Simulation summary

- Cr3FeS4 (space group I-42m): DFT (PBEsol) (remark: doubtful) electronic DOS in a window of about ±0.2 eV centered on the Fermi energy 0.698 states/eV per atom, spin polarization ratio near the Fermi energy 82.45 %, largest atomic spin magnetic moment 2.997 μ_B
- In4Ti5 (space group I4/mmm), +4.5% shear strain between [100] and [001]: vdW-DF-C09 electronic DOS in a window of about ±0.2 eV centered on the Fermi energy 0.781 states/eV per atom
- AgCu3Ni2 (space group P4/mmm): r2SCAN meta-GGA electronic DOS in a window of about ±0.2 eV centered on the Fermi energy 0.852 states/eV per atom, isotropic shear modulus μ (Hill approximation) 36.08 GPa, E_Hill 100.8 GPa, second-order elastic constant C11 219.8 GPa, second-order elastic constant C12 110.9 GPa, second-order elastic constant C13 161.7 GPa
- Al2Ba3Ge2 (space group Immm): HSE06 hybrid DFT electronic DOS in a window of about ±0.2 eV centered on the Fermi energy 0.291 states/eV per atom, isotropic shear modulus μ (Hill approximation) 23.83 GPa, E_Hill 58.50 GPa, Poisson's ratio from the Hill-averaged bulk and shear moduli 0.228, polycrystalline longitudinal sound velocity 3.866 km/s, S-wave velocity of the polycrystalline material 2.296 km/s
- Ag5Au3 (space group P4/mmm), on the lattice of Ag5Cu3: r2SCAN meta-GGA electronic DOS in a window of about ±0.2 eV centered on the Fermi energy 0.253 states/eV per atom
- HfMoN3W (space group Imm2), at 7.5 GPa: rev-vdW-DF2 electronic DOS in a window of about ±0.2 eV centered on the Fermi energy 0.507 states/eV per atom
- LaNiRhSn2 (space group P4/nmm), -4.5% biaxial strain in the (001) plane: DFT (PBEsol) (remark: doubtful) electronic DOS in a window of about ±0.2 eV centered on the Fermi energy 0.560 states/eV per atom
- B2C2La3O2 (space group C2/m): HSE06 hybrid DFT electronic DOS in a window of about ±0.2 eV centered on the Fermi energy 0.121 states/eV per atom
- CrIrNiTa (space group Pmmm): r2SCAN meta-GGA electronic DOS in a window of about ±0.2 eV centered on the Fermi energy 0.755 states/eV per atom, Fermi-surface average of vF 3.600 10⁵ m/s, spin polarization ratio near the Fermi energy -0.38 %, largest atomic spin magnetic moment 2.550 μ_B
- Al3GaLa2Pd4 (space group P-4m2), -1.2% uniaxial strain along [001]: r²SCAN+SOC electronic DOS in a window of about ±0.2 eV centered on the Fermi energy 0.600 states/eV per atom, strain energy Es 0.278 meV/atom, tension-positive uniaxial stress -0.571 GPa
- niobium disilicide (space group P6/mmm): r²SCAN+rVV10 (remark: doubtful) electronic DOS in a window of about ±0.2 eV centered on the Fermi energy 0.586 states/eV per atom, Fermi-surface average of vF 6.797 10⁵ m/s
- Co6Ga2Al (space group C2/m): r2SCAN meta-GGA electronic DOS in a window of about ±0.2 eV centered on the Fermi energy 0.620 states/eV per atom, spin polarization ratio near the Fermi energy -56.87 %, largest atomic spin magnetic moment 1.730 μ_B
- AlAu2Ca2Ga3 (space group Cm), +2.4% uniaxial strain along [100]: optB88-vdW electronic DOS in a window of about ±0.2 eV centered on the Fermi energy 0.298 states/eV per atom
- AgCo2Zr2 (space group P4/mbm): r²SCAN+rVV10 electronic DOS in a window of about ±0.2 eV centered on the Fermi energy 0.767 states/eV per atom
- molybdenum tetraboride (space group Immm): WC electronic DOS in a window of about ±0.2 eV centered on the Fermi energy 0.083 states/eV per atom
- CaKNb2O6 (space group Cmmm): optB86b-vdW electronic DOS in a window of about ±0.2 eV centered on the Fermi energy 0.180 states/eV per atom
- AsSbY2 (space group P3m1), at 1.5 GPa: SOGGA electronic DOS in a window of about ±0.2 eV centered on the Fermi energy 0.192 states/eV per atom
- L12 Rh3V, +2.4% biaxial strain in the (111) plane, other dimensions held: WC electronic DOS in a window of about ±0.2 eV centered on the Fermi energy 0.654 states/eV per atom, Fermi-surface average of vF 4.528 10⁵ m/s
- Al2CoNi (space group Pmma): MN15-L electronic DOS in a window of about ±0.2 eV centered on the Fermi energy 0.515 states/eV per atom
- Li2MoNa2O4 (space group C2/m): DFT (PBEsol) electronic DOS in a window of about ±0.2 eV centered on the Fermi energy 0.365 states/eV per atom, spin polarization ratio near the Fermi energy 97.39 %, largest atomic spin magnetic moment 1.184 μ_B
- OTi6 (space group P-31m), +1% uniaxial strain along [0001]: optB86b-vdW electronic DOS in a window of about ±0.2 eV centered on the Fermi energy 0.802 states/eV per atom
- MoNTa (space group P4/nmm): DFT (PBEsol) electronic DOS in a window of about ±0.2 eV centered on the Fermi energy 0.264 states/eV per atom, isotropic shear modulus μ (Hill approximation) 184.2 GPa, E_Hill 465.6 GPa, second-order elastic constant C11 592.5 GPa, second-order elastic constant C12 237.4 GPa, second-order elastic constant C13 184.7 GPa
- TiRu3 (space group Pm-3m): HSE06 hybrid DFT electronic DOS in a window of about ±0.2 eV centered on the Fermi energy 0.860 states/eV per atom, Fermi-surface average of vF 5.873 10⁵ m/s, E_Hill 336.3 GPa, second-order elastic constant C11 403.9 GPa, second-order elastic constant C12 221.8 GPa, second-order elastic constant C44 163.3 GPa
- CsCl-type RuTi: DFT (PBEsol) electronic DOS in a window of about ±0.2 eV centered on the Fermi energy 0.253 states/eV per atom, Fermi-surface average of vF 7.347 10⁵ m/s, isotropic shear modulus μ (Hill approximation) 116.6 GPa, E_Hill 300.1 GPa, second-order elastic constant C11 449.9 GPa, second-order elastic constant C12 126.3 GPa
- S2Sb3Se2 (space group C2/m): SCAN+rVV10 electronic DOS in a window of about ±0.2 eV centered on the Fermi energy 0.305 states/eV per atom
- CoCsCuS2 (space group I-4m2), +1.5% uniaxial strain along [001]: optB86b-vdW electronic DOS in a window of about ±0.2 eV centered on the Fermi energy 0.822 states/eV per atom, spin polarization ratio near the Fermi energy -49.47 %, largest atomic spin magnetic moment 1.866 μ_B
- InMn3Zr2 (space group R-3m), at 5 GPa: BLYP electronic DOS in a window of about ±0.2 eV centered on the Fermi energy 1.080 states/eV per atom
- Fe6O (space group P-31m): DFT (PBEsol) electronic DOS in a window of about ±0.2 eV centered on the Fermi energy 1.149 states/eV per atom, spin polarization ratio near the Fermi energy -15.44 %, largest atomic spin magnetic moment 2.304 μ_B
- In2PSb (space group P-4m2), at 1.5 GPa: HSEsol (remark: doubtful) electronic DOS in a window of about ±0.2 eV centered on the Fermi energy 0.338 states/eV per atom
- CGe7 (space group Pmm2), +1% biaxial strain in the (010) plane: r2SCAN meta-GGA electronic DOS in a window of about ±0.2 eV centered on the Fermi energy 0.052 states/eV per atom, strain energy Es 2.175 meV/atom, half-trace of the in-plane stress tensor (compression negative) 1.847 GPa
- NiPdSi4Ti2 (space group Pm): r2SCAN meta-GGA electronic DOS in a window of about ±0.2 eV centered on the Fermi energy 0.375 states/eV per atom
- Au4Ti (space group I4/m): r²SCAN+SOC electronic DOS in a window of about ±0.2 eV centered on the Fermi energy 0.626 states/eV per atom